DFT results

formula, symmetry, system, theory, remark, result
orthorhombic BiCu6SbSe8, "Amm2, orthorhombic", +2.4% (001) biaxial strain, PET-MAD-S 1.6 (machine-learned potential), -, strain energy 3.505 meV/atom; average in-plane stress (tensile positive) 0.988 GPa
triclinic AlGa6BN4As4, "P1, triclinic", "+3% equibiaxial strain in (001), other strain components zero", PET-OMat-S+D3(BJ) (machine-learned potential), -, strain energy 20.02 meV/atom; average in-plane stress (tensile positive) 6.340 GPa
monoclinic ordered Cd0.125Hg0.125Zn0.75Te, "Cm, monoclinic", under uniaxial strain of +1.5% in the [010] direction, PET-OMAD-S (machine-learned potential), -, strain energy 1.040 meV/atom; uniaxial stress σ (positive in tension) 0.751 GPa
D03 Fe3Ge, -, +2% (110) biaxial strain, PBEsol, doubtful, strain energy 10.64 meV/atom
Ta3Os, Pm-3n, +0.75% uniaxial strain along [110], MACE-MPA-0 (machine-learned potential), -, strain energy 0.615 meV/atom; uniaxial stress σ (positive in tension) 1.546 GPa
Ni5Cu, P-6m2, +1.5% biaxial strain in the (0001) plane, PBEsol, -, strain energy 5.962 meV/atom; average in-plane stress (tensile positive) 5.601 GPa
A15 AlMo3, "Pm-3n, cubic", under uniaxial strain of +1% in the [111] direction, EAM (force field), -, strain energy 1.163 meV/atom; uniaxial stress σ (positive in tension) 2.280 GPa
brownmillerite barium indate, -, -1% (001) biaxial strain, PBEsol, -, strain energy 2.056 meV/atom; average in-plane stress (tensile positive) -1.865 GPa
tetragonal LaNaK2F6, "I4/m, tetragonal", -0.75% (001) biaxial strain, SevenNet-l3i5 (machine-learned potential), -, strain energy 0.330 meV/atom; average in-plane stress (tensile positive) -0.376 GPa
orthorhombic SnInAl2Cu2Sc2, "Cmmm, orthorhombic", +2.25% (100) biaxial strain, HSE06, doubtful, strain energy 9.915 meV/atom
LaTaO4, Cmc21, +0.75% shear strain between [001] and [100], PBEsol, -, strain energy 0.233 meV/atom; shear stress 0.746 GPa
trigonal ordered Ga0.625Al0.375Se0.875S0.125, "P3m1, trigonal", applied [11-20]–[0001] shear of +1.5%, PET-OMat-S+D3(BJ) (machine-learned potential), -, strain energy 0.135 meV/atom; shear stress 0.124 GPa